formula; space group; system; method; result
SrPtO3; Cmcm; -; PET-OMat-S+D3(BJ) (machine-learned potential); "lowest q = 0 optical phonon frequency ν_opt (minus sign if imaginary) 104.0 cm⁻¹; average κL at 300 K 24.59 W/(m·K); average lattice thermal conductivity of the isotopically pure crystal at 300 K 24.92 W/(m·K)"
Ti7TaC4; R3m; -; MACE-MPA-0 (machine-learned potential); lowest q = 0 optical phonon frequency ν_opt (minus sign if imaginary) 144.5 cm⁻¹
Hf4Te3Se; C2, No. 5; -; PBEsol; lowest q = 0 optical phonon frequency ν_opt (minus sign if imaginary) 73.35 cm⁻¹
AlAgCo2; P3m1, No. 156; +1% [1-100] uniaxial strain; r2SCAN; lowest q = 0 optical phonon frequency ν_opt (minus sign if imaginary) 68.77 cm⁻¹